Simulation summary

When an O atom (neighbours Ga at 1.83 Å (which has 4 O), Ga at 1.86 Å (3 O), In at 2.15 Å (6 O); 2.68 Å from the defect) at an O vacancy (charge +1; the missing O was bonded to 3 Ga; nearest metals Ga at 1.8 Å, Ga at 2.2 Å, Ga at 2.2 Å, Ga at 2.7 Å and Ga at 3.4 Å) in amorphous indium gallium oxide with an atomic In:Ga ratio of 1:5 is calculated with HSE06 on r2SCAN geometries (remark: a learned potential made the glass; this form is never the stable one in HSE06), the s-projected atomic spin population (PAW sphere) is 0.008 electrons and the p-orbital spin population in the atom's PAW sphere is 0.049 electrons.

We ran r2SCAN on an In atom (neighbours O at 2.14, 2.18, 2.19, 2.22, 2.24 and 2.38 Å; nearest metal Zn at 3.00 Å; 4.98 Å from the defect) at an O vacancy (charge +1; the missing O was bonded to 2 In and 1 Ga; nearest metals In at 1.5 Å, Ga at 2.6 Å, In at 2.7 Å, Zn at 3.2 Å and In at 4.7 Å) in amorphous In-Ga-Zn oxide (In:Ga:Zn = 4:1:1) (remark: a learned potential made the glass; this form is never the stable one in HSE06) and found that its s-projected atomic spin population (PAW sphere) is 0.002 electrons, its p-orbital spin population in the atom's PAW sphere is 0.002 electrons and its d-orbital spin population in the atom's PAW sphere is 0.001 electrons.

We ran r2SCAN on a Ga atom (neighbours O at 1.82, 1.86 and 1.90 Å; nearest metal In at 3.02 Å; 1.74 Å from the defect) with the most spin in its sphere at an O vacancy (charge +1; the missing O was bonded to 1 In, 1 Ga and 1 Zn; nearest metals Ga at 1.7 Å, In at 2.1 Å, Zn at 2.4 Å, In at 3.5 Å and In at 3.5 Å) in non-crystalline In–Ga–Zn oxide with [In]:[Ga]:[Zn] = 1:1:4 (remark: a learned potential made the glass; it may ionize in a larger cell; this form is never the stable one in HSE06) and found that its s-projected atomic spin population (PAW sphere) is 0.086 electrons, its p-orbital spin population in the atom's PAW sphere is 0.080 electrons and its d-orbital spin population in the atom's PAW sphere is 0.013 electrons.

When a Ga atom (neighbours O at 1.86, 1.88, 1.91, 1.99 and 2.06 Å; nearest metal Ga at 2.95 Å; 4.65 Å from the defect) at an O vacancy (charge +1; the missing O was bonded to 3 Ga; nearest metals Ga at 1.7 Å, Ga at 2.0 Å, Ga at 2.3 Å, Ga at 3.3 Å and Ga at 3.3 Å) in amorphous Ga2O3 is calculated with LAK on r2SCAN geometries (remark: a learned potential made the glass; this form is never the stable one in HSE06), the s-projected atomic spin population (PAW sphere) is 0.003 electrons, the p-orbital spin population in the atom's PAW sphere is 0.003 electrons and the d-orbital spin population in the atom's PAW sphere is 0.001 electrons.

We ran HSE06 on r2SCAN geometries on an O atom (neighbours Ga at 1.88 Å (which has 4 O), Ga at 1.92 Å (5 O), Zn at 2.21 Å (5 O), In at 2.31 Å (5 O); 2.72 Å from the defect) at an O vacancy holding two H (charge +1; as H2; the missing O was bonded to 2 In, 1 Ga and 1 Zn; nearest metals Zn at 2.3 Å, In at 2.3 Å, In at 2.5 Å, Ga at 2.5 Å and In at 3.3 Å) in non-crystalline In–Ga–Zn oxide with [In]:[Ga]:[Zn] = 1:2:1 (remark: a learned potential made the glass; this form is never the stable one in HSE06) and found that its s-projected atomic spin population (PAW sphere) is 0.007 electrons and its p-orbital spin population in the atom's PAW sphere is 0.043 electrons.

We ran r2SCAN on an In atom (neighbours O at 2.05, 2.09, 2.10, 2.16 and 2.20 Å; nearest metal Ga at 3.00 Å; 4.78 Å from the defect) at an O vacancy holding one H (charge 0; as H on metal; the missing O was bonded to 3 In and 1 Zn; nearest metals In at 1.8 Å, Zn at 2.2 Å, In at 2.5 Å, In at 2.7 Å and In at 2.8 Å) in amorphous InGaZnO4 of low density (5.53 g/cm³) (remark: a learned potential made the glass; it may ionize in a larger cell; this form is never the stable one in HSE06) and found that its s-projected atomic spin population (PAW sphere) is 0.002 electrons, its p-orbital spin population in the atom's PAW sphere is 0.000 electrons and its d-orbital spin population in the atom's PAW sphere is 0.000 electrons.

When an O atom (neighbours Ga at 1.89 Å (which has 5 O), Ga at 1.92 Å (3 O), Zn at 1.96 Å (4 O), Zn at 2.25 Å (5 O); 3.26 Å from the defect) at an O vacancy holding one H (charge 0; as H on metal; the missing O was bonded to 2 Ga and 1 Zn; nearest metals Ga at 1.7 Å, Ga at 1.8 Å, Zn at 2.0 Å, Ga at 3.5 Å and Zn at 3.6 Å) in non-crystalline In–Ga–Zn oxide with [In]:[Ga]:[Zn] = 1:3:2 is calculated with HSE06 on r2SCAN geometries (remark: a learned potential made the glass; this form is never the stable one in HSE06), the s-projected atomic spin population (PAW sphere) is 0.005 electrons and the p-orbital spin population in the atom's PAW sphere is 0.043 electrons.

When a Zn atom (neighbours O at 1.97, 1.98, 1.98 and 2.00 Å; nearest metal Zn at 2.79 Å; 3.03 Å from the defect) at interstitial H (charge 0; as H on metal; nearest metals Zn at 1.7 Å, Zn at 1.7 Å, Ga at 2.9 Å, Zn at 3.0 Å and Zn at 3.1 Å) in amorphous gallium zinc oxide with an atomic Ga:Zn ratio of 1:5 is calculated with LAK on r2SCAN geometries (remark: a learned potential made the glass; the structure isn't a minimum in HSE06; this form is never the stable one in HSE06), the s-projected atomic spin population (PAW sphere) is -0.002 electrons, the p-orbital spin population in the atom's PAW sphere is -0.001 electrons and the d-orbital spin population in the atom's PAW sphere is 0.007 electrons.

When an In atom (neighbours O at 2.04, 2.04, 2.05 and 2.07 Å; nearest metal Zn at 3.21 Å; 3.02 Å from the defect) at an O vacancy (charge +1; the missing O was bonded to 2 In and 1 Ga; nearest metals In at 2.3 Å, In at 2.4 Å, Ga at 2.9 Å, In at 3.0 Å and Zn at 3.4 Å) in non-crystalline In–Ga–Zn oxide with [In]:[Ga]:[Zn] = 2:3:1 is calculated with r2SCAN (remark: a learned potential made the glass; it may ionize in a larger cell; this form is never the stable one in HSE06), the s-projected atomic spin population (PAW sphere) is 0.006 electrons, the p-orbital spin population in the atom's PAW sphere is 0.000 electrons and the d-orbital spin population in the atom's PAW sphere is 0.000 electrons.

We ran r2SCAN on a Zn atom (neighbours O at 1.88, 1.99, 2.10, 2.12 and 2.39 Å; H at 1.77 Å; nearest metal Ga at 2.70 Å; 1.77 Å from the defect) at an O vacancy holding two H (charge +1; as two H on metals; the missing O was bonded to 3 Ga and 1 Zn; nearest metals Ga at 1.8 Å, Ga at 2.0 Å, Ga at 2.4 Å, Zn at 2.5 Å and Ga at 3.5 Å) in amorphous In-Ga-Zn oxide (In:Ga:Zn = 1:4:1) (remark: a learned potential made the glass; the structure isn't a minimum in HSE06; this form is never the stable one in HSE06) and found that its s-projected atomic spin population (PAW sphere) is -0.007 electrons, its p-orbital spin population in the atom's PAW sphere is 0.020 electrons and its d-orbital spin population in the atom's PAW sphere is 0.082 electrons.

We ran HSE06 on r2SCAN geometries on an In atom (neighbours O at 2.10, 2.11, 2.18, 2.22 and 2.34 Å; nearest metal Zn at 3.01 Å; 6.63 Å from the defect) at an O vacancy (charge +1; the missing O was bonded to 2 In and 2 Zn; nearest metals Zn at 2.0 Å, In at 2.3 Å, Zn at 2.5 Å, In at 2.9 Å and Zn at 3.3 Å) in amorphous indium zinc oxide with an atomic In:Zn ratio of 1:5 (remark: a learned potential made the glass; it may ionize in a larger cell; this form is never the stable one in HSE06) and found that its s-projected atomic spin population (PAW sphere) is 0.003 electrons, its p-orbital spin population in the atom's PAW sphere is 0.000 electrons and its d-orbital spin population in the atom's PAW sphere is 0.000 electrons.

We ran r2SCAN on an O atom (neighbours Ga at 1.83 Å (which has 4 O), Zn at 1.88 Å (3 O), Zn at 2.02 Å (4 O); 2.81 Å from the defect) at an O vacancy (charge +1; the missing O was bonded to 2 Ga and 1 Zn; nearest metals Zn at 1.5 Å, Ga at 1.8 Å, Ga at 3.0 Å, Ga at 3.1 Å and Ga at 3.3 Å) in amorphous gallium zinc oxide with an atomic Ga:Zn ratio of 1:1 (remark: a learned potential made the glass; this form is never the stable one in HSE06) and found that its s-projected atomic spin population (PAW sphere) is 0.010 electrons and its p-orbital spin population in the atom's PAW sphere is 0.095 electrons.

We ran HSE06 on r2SCAN geometries on an O atom (neighbours Zn at 2.07 Å (which has 4 O), In at 2.10 Å (5 O), Zn at 2.11 Å (5 O), In at 2.12 Å (4 O); 2.76 Å from the defect) at an O vacancy (charge +1; the missing O was bonded to 3 In and 1 Zn; nearest metals In at 2.3 Å, Zn at 2.5 Å, In at 2.5 Å, In at 2.6 Å and In at 3.0 Å) in amorphous In-Ga-Zn oxide (In:Ga:Zn = 1:3:6) (remark: a learned potential made the glass; it may ionize in a larger cell; this form is never the stable one in HSE06) and found that its s-projected atomic spin population (PAW sphere) is 0.010 electrons and its p-orbital spin population in the atom's PAW sphere is 0.063 electrons.

When an In atom (neighbours O at 2.05, 2.05 and 2.13 Å; nearest metal Zn at 3.32 Å; 1.98 Å from the defect) with the most spin in its sphere at an O vacancy (charge +1; the missing O was bonded to 2 In and 2 Zn; nearest metals In at 2.0 Å, Zn at 2.1 Å, In at 2.2 Å, Zn at 2.6 Å and Ga at 3.6 Å) in amorphous In-Ga-Zn oxide (In:Ga:Zn = 5:1:6) is calculated with HSE06 on r2SCAN geometries (remark: a learned potential made the glass; this form is never the stable one in HSE06), the s-projected atomic spin population (PAW sphere) is 0.149 electrons, the p-orbital spin population in the atom's PAW sphere is 0.107 electrons and the d-orbital spin population in the atom's PAW sphere is 0.001 electrons.

When an In atom (neighbours O at 2.05, 2.13, 2.14 and 2.17 Å; H at 1.85 and 2.41 Å; nearest metal Zn at 3.17 Å; 1.85 Å from the defect) at an O vacancy holding two H (charge +1; as two H on metals; the missing O was bonded to 3 In and 1 Zn; nearest metals In at 2.2 Å, In at 2.2 Å, In at 2.5 Å, Zn at 2.6 Å and In at 3.3 Å) in amorphous indium zinc oxide with an atomic In:Zn ratio of 2:1 is calculated with HSE06 on r2SCAN geometries (remark: a learned potential made the glass; the structure isn't a minimum in HSE06; this form is never the stable one in HSE06), the s-projected atomic spin population (PAW sphere) is -0.004 electrons, the p-orbital spin population in the atom's PAW sphere is -0.003 electrons and the d-orbital spin population in the atom's PAW sphere is 0.007 electrons.

We ran HSE06 on r2SCAN geometries on a Zn atom (neighbours O at 1.84, 1.89 and 2.01 Å; nearest metal Zn at 2.82 Å; 2.4 Å from the defect) at an O vacancy (charge +1; the missing O was bonded to 1 In and 3 Zn; nearest metals In at 1.7 Å, Zn at 2.2 Å, Zn at 2.4 Å, Zn at 2.9 Å and Zn at 3.3 Å) in amorphous In-Zn oxide (In:Zn = 1:1) (remark: a learned potential made the glass; it may ionize in a larger cell; this form is never the stable one in HSE06) and found that its s-projected atomic spin population (PAW sphere) is 0.003 electrons, its p-orbital spin population in the atom's PAW sphere is 0.015 electrons and its d-orbital spin population in the atom's PAW sphere is 0.014 electrons.